1. KFeTa₂O₆ (potassium iron tantalum oxide) (space group Fm-3m): MS2 (remark: not the ground state) net magnetic moment μ 0.3 μB per atom
2. Fe₆AlGe (iron aluminum germanide) (space group P-6m2), spin-polarized, FM: LDA (VWN) net magnetic moment μ 1.5 μB per atom
3. Cr₄Zn₂CS (space group P-3m1): MVS (remark: not the ground state; doubtful) net magnetic moment μ 0.5 μB per atom
4. Mn₃Co₅Ni₂ intermetallic (space group P3m1): OFR2 (remark: doubtful) net magnetic moment μ 0.6 μB per atom
5. Fe₃Ni₄Si (iron nickel silicide) (space group I4/mmm): PBEsol net magnetic moment μ 1.1 μB per atom
6. Ca₂CoCuO₄ (calcium cobalt copper oxide) (space group Cmmm): r2SCAN (remark: doubtful) net magnetic moment μ 0.3 μB per atom
7. Cu₂Ni₂TeO₆ (space group C2/m): HSE06 net magnetic moment μ 0.4 μB per atom
8. FePd₅Sb (iron palladium antimonide) (space group P4/mmm): r2SCAN net magnetic moment μ 0.0 μB per atom
9. CrRh₂Ni₉ intermetallic (space group P4/mmm): MGGAC net magnetic moment μ 0.9 μB per atom
10. MgCr3VS8 (space group R3m): r2SCAN net magnetic moment μ 0.7 μB per atom
11. 1T-vanadium(IV) telluride, (0001) biaxial strain, ε = -3%: LDA net magnetic moment μ 0.0 μB per atom
12. MnCo₂Pb intermetallic (space group Fm-3m): r2SCAN net magnetic moment μ 1.4 μB per atom
13. Y₅ScFe₂O₂ (yttrium scandium iron oxide) (space group Amm2): HSE06 (remark: doubtful: the cell isn't fully relaxed) net magnetic moment μ 0.4 μB per atom
14. TaRuCoAl₉ intermetallic (space group R3): SOGGA net magnetic moment μ 0.1 μB per atom
15. NpAlGa intermetallic (space group P3m1): PBEsol+SOC net magnetic moment μ 1.0 μB per atom
16. Mo4ReS9Te (space group Cm), -2.4% biaxial strain in the (001) plane, other dimensions held: r²SCAN+D3(BJ) net magnetic moment μ 0.0 μB per atom